Relaxed structures from a DFT study of Ge on Ga's site at the As core of the Lomer edge dislocation in GaAs (F-43m)

They can include metastable forms and reference structures, such as a clean host or a free molecule. Learned potentials proposed many of the starting structures, and made any amorphous part.

The defect in the dipole's cell (As280Ga279Ge, net moment 1 μB), relaxed in r2SCAN:
560
Lattice="19.9079 -20.1493 -2.0116 19.9108 20.1493 1.9971 0 0 16.0337" pbc="T T T"
Ga 19.954 -18.004 -0.008
As 22.044 -16.566 -0.009
As 18.082 -16.503 -0.008
Ga 24.433 -12.287 -0.01
Ga 20.446 -12.246 -0.008
Ga 16.549 -12.144 -0.01
Ga 12.618 -11.969 -0.031
As 26.51 -10.891 -0.011
As 18.532 -10.754 -0.006
As 22.457 -10.81 -0.008
As 10.615 -10.659 -0.005
As 14.635 -10.686 0.002
Ga 8.632 -6.668 -0.005
Ga 12.599 -6.668 -0.007
Ga 16.499 -6.562 -0.006
Ga 20.371 -6.474 -0.008
Ga 24.385 -6.468 -0.01
Ga 28.477 -6.389 -0.011
Ga 32.574 -6.389 -0.012
As 10.615 -5.359 -0.004
As 6.726 -5.221 -0.003
As 14.505 -5.222 -0.005
As 18.357 -5.038 -0.007
As 22.322 -5.027 -0.009
As 26.363 -4.978 -0.01
As 34.688 -4.978 -0.015
As 30.525 -4.869 -0.012
Ga 9.399 -1.236 -0.005
Ga 11.833 -1.237 -0.004
Ga 5.554 -0.821 -0.002
Ga 15.678 -0.82 -0.006
Ga 1.542 -0.741 0
Ga 19.69 -0.741 -0.007
Ga 23.727 -0.7 -0.008
Ga 37.325 -0.699 -0.015
Ga 27.8 -0.624 -0.006
Ga 33.251 -0.623 -0.008
As 19.556 -19.404 1.996
Ga 18.294 -15.092 1.997
Ga 22.255 -15.143 1.995
As 20.327 -13.667 1.997
As 24.343 -13.74 1.994
As 16.465 -13.517 1.998
Ga 18.533 -9.359 1.997
Ga 22.46 -9.364 1.996
Ga 26.502 -9.401 1.993
Ga 10.615 -9.315 2.001
Ga 14.626 -9.327 1.999
As 8.604 -8.01 2.001
As 12.626 -8.01 1.999
As 16.579 -7.933 1.998
As 20.473 -7.9 1.996
As 24.468 -7.929 1.995
As 28.509 -7.886 1.993
Ga 10.616 -4.026 2
Ga 6.845 -3.86 2.001
Ga 14.388 -3.86 1.999
Ga 18.161 -3.624 1.997
Ga 22.132 -3.596 1.995
Ga 26.225 -3.523 1.994
Ga 34.827 -3.522 1.99
Ga 30.526 -3.374 1.993
As 8.792 -2.51 2
As 12.44 -2.512 2.001
As 5.12 -2.213 2.003
As 16.112 -2.212 1.998
As 20.049 -2.147 1.997
As 24.06 -2.119 1.996
As 36.991 -2.118 1.989
As 28.221 -2.022 1.992
As 32.83 -2.022 1.99
Ga 8.184 1.91 2.002
Ga 13.048 1.91 1.999
Ga 4.056 2.099 2.004
Ga 17.177 2.099 1.997
Ga 21.188 2.145 1.997
Ga 25.105 2.203 1.994
Ga 35.947 2.202 1.99
Ga 28.768 2.657 2.012
Ga 32.28 2.655 2.008
As 10.616 3.105 2
As 6.241 3.467 2.002
As 14.991 3.466 1.999
As 19.097 3.583 1.998
As 23.058 3.647 1.995
As 26.76 3.927 1.989
As 34.289 3.925 1.985
As 30.525 4.261 1.987
Ga 8.601 7.715 2.001
Ga 12.633 7.715 2
Ga 16.709 7.862 1.999
Ga 20.696 7.904 1.996
Ga 24.592 8.006 1.992
Ga 28.523 8.18 1.968
As 10.617 9.238 2
As 14.632 9.259 2
As 18.685 9.339 1.998
As 22.609 9.396 1.997
As 26.506 9.463 2.003
Ga 24.644 13.587 1.995
Ga 16.758 13.681 1.998
Ga 20.771 13.675 1.997
As 18.821 15.123 1.998
As 22.785 15.112 1.996
Ga 19.954 -18.004 4
As 22.045 -16.566 4
As 18.083 -16.503 4.003
Ga 24.433 -12.287 3.998
Ga 20.446 -12.246 4.001
Ga 16.548 -12.144 4.005
Ga 12.619 -11.969 4.029
As 26.51 -10.891 3.997
As 18.532 -10.754 4.001
As 22.457 -10.81 4
As 10.615 -10.659 4.006
As 14.635 -10.686 3.995
Ga 8.632 -6.668 4.007
Ga 12.599 -6.668 4.005
Ga 16.499 -6.562 4.003
Ga 20.371 -6.475 4
Ga 24.385 -6.469 3.999
Ga 28.477 -6.39 3.998
Ga 32.575 -6.39 3.997
As 10.615 -5.359 4.005
As 6.726 -5.221 4.005
As 14.505 -5.222 4.004
As 18.357 -5.038 4.002
As 22.322 -5.027 4
As 26.363 -4.978 3.999
As 34.688 -4.978 3.995
As 30.525 -4.87 3.997
Ga 9.399 -1.236 4.005
Ga 11.833 -1.237 4.005
Ga 5.554 -0.821 4.007
Ga 15.678 -0.821 4.002
Ga 1.543 -0.742 4.008
Ga 19.69 -0.742 4.001
Ga 23.725 -0.702 4.001
Ga 37.327 -0.701 3.994
Ga 27.787 -0.644 3.998
Ga 33.263 -0.644 3.997
As 7.75 0.529 4.006
As 13.482 0.53 4.003
As 3.678 0.696 4.008
As 17.554 0.696 4.001
As 21.585 0.745 4.001
As 25.612 0.827 3.999
As 35.44 0.827 3.995
As 29.279 1.317 3.999
As 31.768 1.315 3.995
Ga 10.617 4.631 4.005
Ga 6.402 4.909 4.006
Ga 14.831 4.909 4.003
Ga 18.887 5.006 4.002
Ga 22.848 5.057 4
Ga 26.667 5.275 3.999
Ga 34.383 5.273 3.996
Ge 30.526 5.56 3.997
As 8.582 6.21 4.005
As 12.652 6.21 4.004
As 16.798 6.409 4.003
As 20.814 6.482 4.001
As 24.674 6.634 4
As 28.512 6.837 3.998
As 32.539 6.837 3.996
Ga 10.617 10.743 4.004
Ga 14.64 10.748 4.004
Ga 18.682 10.785 4.002
Ga 22.609 10.791 4
Ga 26.516 10.822 3.999
As 16.674 12.22 4.002
As 24.563 12.217 3.999
As 12.633 12.264 4.004
As 20.669 12.25 4.001
Ga 22.982 16.525 4.001
Ga 19.012 16.554 4.002
As 21.094 18.002 4.001
As 19.556 -19.404 6.005
Ga 18.305 -15.091 6.008
Ga 22.261 -15.143 6.004
As 20.336 -13.666 6.006
As 24.347 -13.74 6.003
As 16.482 -13.52 6.008
Ga 18.533 -9.36 6.006
Ga 22.46 -9.364 6.004
Ga 26.502 -9.401 6.002
Ga 10.615 -9.32 6.019
Ga 14.623 -9.336 6.006
As 8.604 -8.014 6.01
As 12.626 -8.013 6.008
As 16.576 -7.937 6.004
As 20.473 -7.9 6.004
As 24.469 -7.929 6.003
As 28.509 -7.885 6.002
Ga 10.616 -4.027 6.01
Ga 6.845 -3.86 6.01
Ga 14.388 -3.86 6.008
Ga 18.161 -3.624 6.006
Ga 22.131 -3.596 6.004
Ga 26.224 -3.523 6.005
Ga 34.827 -3.522 6
Ga 30.526 -3.374 6.001
As 8.792 -2.511 6.009
As 12.44 -2.512 6.009
As 5.12 -2.213 6.011
As 16.112 -2.213 6.006
As 20.049 -2.147 6.005
As 24.06 -2.119 6.006
As 36.991 -2.118 5.998
As 28.221 -2.022 6.004
As 32.83 -2.022 6.003
Ga 8.184 1.91 6.01
Ga 13.048 1.91 6.008
Ga 4.056 2.099 6.012
Ga 17.177 2.099 6.005
Ga 21.188 2.145 6.006
Ga 25.105 2.203 6.005
Ga 35.947 2.202 6
Ga 28.768 2.657 5.986
Ga 32.28 2.655 5.982
As 10.616 3.105 6.009
As 6.241 3.467 6.01
As 14.991 3.466 6.007
As 19.097 3.583 6.007
As 23.058 3.647 6.006
As 26.76 3.927 6.01
As 34.289 3.925 6.007
As 30.525 4.261 6.008
Ga 8.601 7.715 6.009
Ga 12.633 7.715 6.008
Ga 16.709 7.862 6.007
Ga 20.696 7.904 6.005
Ga 24.592 8.006 6.008
Ga 28.523 8.18 6.027
As 10.617 9.238 6.009
As 14.632 9.259 6.008
As 18.685 9.339 6.006
As 22.609 9.396 6.004
As 26.506 9.463 5.995
Ga 24.644 13.587 6.004
Ga 16.759 13.681 6.007
Ga 20.771 13.675 6.006
As 18.821 15.122 6.006
As 22.785 15.112 6.005
Ga 19.954 -18.004 8.009
As 22.046 -16.566 8.008
As 18.084 -16.503 8.011
Ga 24.434 -12.287 8.007
Ga 20.449 -12.245 8.01
Ga 16.55 -12.141 8.012
Ga 12.633 -11.973 8.021
As 26.511 -10.89 8.006
As 18.535 -10.753 8.01
As 22.459 -10.809 8.009
As 10.615 -10.673 8.015
As 14.641 -10.679 8.012
Ga 8.631 -6.671 8.015
Ga 12.6 -6.67 8.013
Ga 16.498 -6.565 8.009
Ga 20.371 -6.475 8.009
Ga 24.385 -6.468 8.008
Ga 28.477 -6.389 8.006
Ga 32.574 -6.389 8.005
As 10.615 -5.362 8.013
As 6.726 -5.223 8.014
As 14.505 -5.223 8.012
As 18.356 -5.039 8.009
As 22.322 -5.027 8.008
As 26.363 -4.978 8.009
As 34.688 -4.978 8.005
As 30.525 -4.869 8.007
Ga 9.399 -1.237 8.013
Ga 11.833 -1.237 8.014
Ga 5.553 -0.821 8.015
Ga 15.678 -0.821 8.011
Ga 1.543 -0.742 8.017
Ga 19.69 -0.742 8.01
Ga 23.727 -0.7 8.01
Ga 37.325 -0.699 8.002
Ga 27.799 -0.623 8.002
Ga 33.251 -0.623 8.001
As 7.75 0.529 8.014
As 13.482 0.529 8.012
As 3.678 0.696 8.016
As 17.554 0.696 8.01
As 21.585 0.745 8.01
As 25.612 0.829 8.009
As 35.44 0.829 8.005
As 29.279 1.348 8.002
As 31.768 1.346 7.998
Ga 10.617 4.631 8.013
Ga 6.405 4.909 8.015
Ga 14.829 4.909 8.011
Ga 18.88 5.007 8.011
Ga 22.836 5.058 8.011
Ga 26.667 5.301 8.015
Ga 34.383 5.299 8.012
Ga 30.526 5.604 8.02
As 8.583 6.21 8.014
As 12.651 6.21 8.012
As 16.794 6.409 8.012
As 20.805 6.483 8.01
As 24.658 6.631 8.01
As 28.506 6.835 8.015
As 32.546 6.835 8.014
Ga 10.617 10.743 8.013
Ga 14.64 10.748 8.013
Ga 18.682 10.785 8.01
Ga 22.609 10.791 8.009
Ga 26.518 10.813 8.006
As 16.674 12.22 8.011
As 20.669 12.25 8.009
As 24.566 12.212 8.005
As 12.633 12.264 8.013
Ga 22.981 16.525 8.009
Ga 19.012 16.554 8.011
As 21.094 18.002 8.009
As 19.556 -19.404 10.013
Ga 18.305 -15.09 10.014
Ga 22.262 -15.142 10.012
As 20.337 -13.666 10.014
As 24.348 -13.74 10.011
As 16.481 -13.519 10.015
Ga 18.534 -9.359 10.014
Ga 22.461 -9.363 10.013
Ga 26.503 -9.4 10.011
Ga 10.615 -9.325 10.017
Ga 14.629 -9.329 10.016
As 8.605 -8.015 10.018
As 12.625 -8.015 10.016
As 16.581 -7.932 10.015
As 20.474 -7.899 10.013
As 24.47 -7.928 10.013
As 28.509 -7.884 10.011
Ga 10.616 -4.029 10.017
Ga 6.844 -3.861 10.018
Ga 14.388 -3.861 10.016
Ga 18.161 -3.626 10.014
Ga 22.132 -3.595 10.012
Ga 26.228 -3.517 10.011
Ga 34.823 -3.516 10.007
Ga 30.526 -3.368 10.009
As 8.792 -2.512 10.017
As 12.44 -2.514 10.018
As 5.12 -2.213 10.019
As 16.112 -2.213 10.015
As 20.048 -2.148 10.014
As 24.06 -2.118 10.014
As 36.991 -2.117 10.006
As 28.224 -2.012 10.008
As 32.827 -2.013 10.007
Ga 8.185 1.91 10.018
Ga 13.048 1.91 10.016
Ga 4.057 2.099 10.021
Ga 17.176 2.099 10.014
Ga 21.187 2.145 10.014
Ga 25.109 2.209 10.014
Ga 35.943 2.208 10.009
Ga 28.785 2.678 10.013
Ga 32.263 2.676 10.009
As 10.616 3.104 10.017
As 6.242 3.467 10.019
As 14.991 3.466 10.016
As 19.095 3.584 10.015
As 23.056 3.647 10.014
As 26.762 3.929 10.015
As 34.287 3.927 10.011
As 30.525 4.271 10.005
Ga 8.602 7.715 10.018
Ga 12.633 7.715 10.017
Ga 16.707 7.862 10.016
Ga 20.693 7.905 10.014
Ga 24.59 8.01 10.015
Ga 28.509 8.177 10.02
As 10.617 9.238 10.017
As 14.631 9.259 10.017
As 18.682 9.34 10.015
As 22.606 9.397 10.013
As 26.5 9.471 10.012
Ga 24.645 13.585 10.01
Ga 16.758 13.681 10.016
Ga 20.771 13.675 10.014
As 18.821 15.122 10.015
As 22.786 15.11 10.012
Ga 19.954 -18.004 12.017
As 22.046 -16.566 12.016
As 18.084 -16.503 12.017
Ga 24.434 -12.287 12.015
Ga 20.448 -12.245 12.017
Ga 16.55 -12.141 12.017
Ga 12.633 -11.973 12.011
As 26.511 -10.89 12.014
As 18.535 -10.753 12.018
As 22.459 -10.809 12.017
As 10.615 -10.673 12.02
As 14.641 -10.679 12.019
Ga 8.631 -6.671 12.021
Ga 12.6 -6.67 12.019
Ga 16.498 -6.565 12.022
Ga 20.372 -6.474 12.018
Ga 24.386 -6.466 12.016
Ga 28.478 -6.386 12.015
Ga 32.574 -6.387 12.014
As 10.615 -5.362 12.022
As 6.726 -5.222 12.022
As 14.506 -5.223 12.021
As 18.356 -5.039 12.02
As 22.322 -5.027 12.017
As 26.365 -4.974 12.016
As 34.686 -4.973 12.012
As 30.525 -4.865 12.014
Ga 9.399 -1.237 12.02
Ga 11.833 -1.237 12.021
Ga 5.554 -0.821 12.023
Ga 15.678 -0.821 12.019
Ga 1.543 -0.742 12.024
Ga 19.69 -0.742 12.018
Ga 23.728 -0.699 12.018
Ga 37.324 -0.698 12.011
Ga 27.802 -0.625 12.015
Ga 33.249 -0.624 12.013
As 7.75 0.529 12.022
As 13.481 0.529 12.02
As 3.679 0.696 12.025
As 17.553 0.696 12.018
As 21.585 0.745 12.018
As 25.613 0.828 12.016
As 35.439 0.828 12.012
As 29.279 1.341 12.016
As 31.768 1.339 12.012
Ga 10.617 4.631 12.021
Ga 6.405 4.909 12.023
Ga 14.828 4.909 12.02
Ga 18.88 5.007 12.019
Ga 22.836 5.06 12.017
Ga 26.671 5.306 12.016
Ga 34.38 5.304 12.012
Ga 30.526 5.576 12.014
As 8.583 6.21 12.022
As 12.65 6.21 12.021
As 16.793 6.409 12.02
As 20.804 6.483 12.018
As 24.658 6.631 12.017
As 28.514 6.831 12.015
As 32.538 6.831 12.013
Ga 10.617 10.743 12.022
Ga 14.639 10.749 12.021
Ga 18.681 10.786 12.019
Ga 22.607 10.792 12.017
Ga 26.512 10.82 12.016
As 16.672 12.221 12.02
As 24.561 12.218 12.016
As 12.633 12.265 12.022
As 20.667 12.251 12.018
Ga 22.982 16.523 12.017
Ga 19.011 16.554 12.019
As 21.094 18.001 12.018
As 19.556 -19.403 14.021
Ga 18.305 -15.091 14.02
Ga 22.261 -15.143 14.02
As 20.336 -13.667 14.022
As 24.347 -13.74 14.019
As 16.482 -13.52 14.021
Ga 18.533 -9.36 14.022
Ga 22.46 -9.364 14.021
Ga 26.503 -9.401 14.018
Ga 10.615 -9.32 14.015
Ga 14.623 -9.336 14.025
As 8.604 -8.014 14.026
As 12.626 -8.013 14.025
As 16.576 -7.937 14.027
As 20.473 -7.9 14.022
As 24.469 -7.928 14.02
As 28.509 -7.884 14.018
Ga 10.616 -4.027 14.024
Ga 6.844 -3.86 14.026
Ga 14.388 -3.86 14.024
Ga 18.162 -3.624 14.023
Ga 22.132 -3.595 14.021
Ga 26.228 -3.517 14.022
Ga 34.824 -3.517 14.017
Ga 30.526 -3.368 14.019
As 8.792 -2.511 14.025
As 12.44 -2.512 14.026
As 5.12 -2.213 14.028
As 16.112 -2.212 14.023
As 20.049 -2.147 14.022
As 24.06 -2.118 14.022
As 36.991 -2.117 14.015
As 28.224 -2.012 14.021
As 32.827 -2.013 14.02
Ga 8.185 1.91 14.027
Ga 13.048 1.91 14.024
Ga 4.057 2.099 14.029
Ga 17.176 2.099 14.022
Ga 21.187 2.145 14.022
Ga 25.109 2.209 14.019
Ga 35.943 2.208 14.015
Ga 28.785 2.678 14.02
Ga 32.263 2.676 14.016
As 10.616 3.104 14.026
As 6.242 3.467 14.027
As 14.99 3.466 14.024
As 19.095 3.583 14.023
As 23.056 3.647 14.02
As 26.762 3.929 14.017
As 34.287 3.927 14.014
As 30.525 4.271 14.024
Ga 8.602 7.715 14.026
Ga 12.633 7.715 14.025
Ga 16.708 7.862 14.024
Ga 20.693 7.905 14.021
Ga 24.59 8.009 14.019
Ga 28.509 8.176 14.01
As 10.617 9.238 14.026
As 14.631 9.259 14.025
As 18.682 9.34 14.023
As 22.606 9.397 14.021
As 26.5 9.471 14.019
Ga 24.644 13.585 14.022
Ga 16.757 13.684 14.024
Ga 20.77 13.675 14.023
As 18.82 15.123 14.023
As 22.786 15.11 14.023
As 7.75 0.53 16.031
As 13.482 0.53 16.028
As 3.678 0.696 16.033
As 17.554 0.696 16.026
As 21.585 0.746 16.027
As 25.613 0.829 16.024
As 35.439 0.829 16.019
As 29.279 1.347 16.03
As 31.769 1.346 16.026
Ga 10.617 4.631 16.03
Ga 6.405 4.909 16.031
Ga 14.829 4.908 16.028
Ga 18.88 5.006 16.027
Ga 22.836 5.058 16.024
Ga 26.667 5.301 16.017
Ga 34.383 5.299 16.014
Ga 30.526 5.603 16.009
As 8.583 6.21 16.03
As 12.651 6.21 16.029
As 16.794 6.409 16.029
As 20.805 6.483 16.026
As 24.658 6.631 16.023
As 28.506 6.834 16.015
As 32.546 6.835 16.013
Ga 10.617 10.743 16.03
Ga 14.64 10.749 16.029
Ga 18.682 10.785 16.027
Ga 22.609 10.791 16.025
Ga 26.518 10.813 16.026
As 16.673 12.221 16.027
As 24.566 12.212 16.027
As 12.633 12.265 16.029
As 20.669 12.25 16.027
Ga 22.981 16.526 16.026
Ga 19.011 16.555 16.028
As 21.093 18.003 16.026
